Compound	Symmetry	Method	Result
RuZrSrBaO6	F-43m	LAK	net magnetic moment 0.20 μB per atom
Mg6SiSn2	Immm	GGA-PBEsol	volume 24.0 Å³ per atom